Simulation summary

- Zr₅Sb₃Se in P6₃/mcm, r2SCAN-relaxed structure: HSE06 + Boltzmann transport with a constant mean free path (remark: not checked against measurements) transverse orbital magnetoresistance Δρ/ρ (averaged over three axes, with field times mean free path at 100 T nm) 5.1 %, transverse orbital magnetoresistance Δρ/ρ (averaged over three axes, with field times mean free path at 1000 T nm) 94 %, longitudinal orbital magnetoresistance Δρ/ρ (averaged over three axes, with field times mean free path at 100 T nm) 2.9 %, longitudinal orbital magnetoresistance Δρ/ρ (averaged over three axes, with field times mean free path at 1000 T nm) 38 %
- CrB-type YSi, r2SCAN cell and atomic positions, with b > a > c: r2SCAN with spin–orbit coupling + Boltzmann transport with a constant mean free path (remark: not checked against measurements) transverse orbital magnetoresistance Δρ/ρ (averaged over three axes, with field times mean free path at 100 T nm) 0.78 %, transverse orbital magnetoresistance Δρ/ρ (averaged over three axes, with field times mean free path at 1000 T nm) 29 %, longitudinal orbital magnetoresistance Δρ/ρ (averaged over three axes, with field times mean free path at 100 T nm) 0.36 %, longitudinal orbital magnetoresistance Δρ/ρ (averaged over three axes, with field times mean free path at 1000 T nm) 17 %
- YPd5Al2 in I4/mmm, r2SCAN structure: PBEsol + Boltzmann transport with a constant mean free path (remark: not checked against measurements) transverse orbital magnetoresistance Δρ/ρ (averaged over three axes, with field times mean free path at 100 T nm) 0.81 %, transverse orbital magnetoresistance Δρ/ρ (averaged over three axes, with field times mean free path at 1000 T nm) 29 %, longitudinal orbital magnetoresistance Δρ/ρ (averaged over three axes, with field times mean free path at 100 T nm) 0.33 %, longitudinal orbital magnetoresistance Δρ/ρ (averaged over three axes, with field times mean free path at 1000 T nm) 10 %
- Lu₃Os in Pnma, r2SCAN cell and atomic positions, with b > a > c: LAK + Boltzmann transport with a constant mean free path (remark: not checked against measurements) transverse orbital magnetoresistance Δρ/ρ (averaged over three axes, with field times mean free path at 100 T nm) 3.9 %, transverse orbital magnetoresistance Δρ/ρ (averaged over three axes, with field times mean free path at 1000 T nm) 91 %, longitudinal orbital magnetoresistance Δρ/ρ (averaged over three axes, with field times mean free path at 100 T nm) 2.1 %, longitudinal orbital magnetoresistance Δρ/ρ (averaged over three axes, with field times mean free path at 1000 T nm) 42 %
- ZrOsGe in P6̄2m, r2SCAN-relaxed structure: r2SCAN + Boltzmann transport with a constant mean free path (remark: not checked against measurements) transverse orbital magnetoresistance Δρ/ρ (averaged over three axes, with field times mean free path at 100 T nm) 1.6 %, transverse orbital magnetoresistance Δρ/ρ (averaged over three axes, with field times mean free path at 1000 T nm) 48 %, longitudinal orbital magnetoresistance Δρ/ρ (averaged over three axes, with field times mean free path at 100 T nm) 0.58 %, longitudinal orbital magnetoresistance Δρ/ρ (averaged over three axes, with field times mean free path at 1000 T nm) 11 %
- MnP-type PdGe in Pnma, structure optimized with r2SCAN, axes chosen so that c > a > b: LAK + Boltzmann transport with a constant mean free path (remark: not checked against measurements) transverse orbital magnetoresistance Δρ/ρ (averaged over three axes, with field times mean free path at 100 T nm) 1.3 %, transverse orbital magnetoresistance Δρ/ρ (averaged over three axes, with field times mean free path at 1000 T nm) 32 %, longitudinal orbital magnetoresistance Δρ/ρ (averaged over three axes, with field times mean free path at 100 T nm) 0.53 %, longitudinal orbital magnetoresistance Δρ/ρ (averaged over three axes, with field times mean free path at 1000 T nm) 11 %
- full-Heusler Ni₂ZrSn, r2SCAN-relaxed structure: r2SCAN with spin–orbit coupling + Boltzmann transport with a constant mean free path (remark: not checked against measurements) transverse orbital magnetoresistance Δρ/ρ (averaged over three axes, with field times mean free path at 100 T nm) 0.58 %, transverse orbital magnetoresistance Δρ/ρ (averaged over three axes, with field times mean free path at 1000 T nm) 38 %, longitudinal orbital magnetoresistance Δρ/ρ (averaged over three axes, with field times mean free path at 100 T nm) 0.12 %, longitudinal orbital magnetoresistance Δρ/ρ (averaged over three axes, with field times mean free path at 1000 T nm) 2.6 %
- AgCdSb in F4̄3m, r2SCAN-relaxed structure: HSE06 + Boltzmann transport with a constant mean free path (remark: not checked against measurements; without dispersion, so weakly bound layers or chains may lie too far apart) transverse orbital magnetoresistance Δρ/ρ (averaged over three axes, with field times mean free path at 100 T nm) 1.5 %, transverse orbital magnetoresistance Δρ/ρ (averaged over three axes, with field times mean free path at 1000 T nm) 46 %, longitudinal orbital magnetoresistance Δρ/ρ (averaged over three axes, with field times mean free path at 100 T nm) 1.3 %, longitudinal orbital magnetoresistance Δρ/ρ (averaged over three axes, with field times mean free path at 1000 T nm) 19 %